Compound; Symmetry; Case; Functional; Remark; Result
Ag₃Au(001) surface; Cmcm, No. 63; film thickness 4.7 Å; r²SCAN; -; "mean nearest-neighbour distance 2.894 Å; geometric slab thickness excluding atomic radii 2.474 Å; minimum nearest-neighbour distance 2.891 Å"
KGeF₂Cl; P2₁/m, No. 11; V_F×, 40 atoms per supercell, pure elements as reference; HSE06; doubtful: it includes the strain energy of another functional's geometry; energy of formation 4.9 eV